DFT results

SiF2(CH3)2(ads) → SiF2CH3(ads) + CH3(ads) on Ru(0001) by harmonic transition-state theory on RPBE//rev-vdW-DF2 (remark: the reactant is unbound in this method, so this means little) => log10(kf/s⁻¹) at 200 °C -4.0, log10(kf/s⁻¹) at 300 °C -1.5, log10(kf/s⁻¹) at 400 °C 0.3
*SiH3OH → *SiH3 + *OH on the Si-terminated (110) facet of Mo5Si3 by harmonic transition-state theory on RPBE//rev-vdW-DF2 => log10(kf/s⁻¹) at 200 °C -2.0, log10(kf/s⁻¹) at 300 °C 0.6, log10(kf/s⁻¹) at 400 °C 2.3, log10 of the reverse rate constant in s⁻¹ at 300 °C, per site at unit coverages -0.6, log10 of the reactive sticking probability at 300 °C -10.7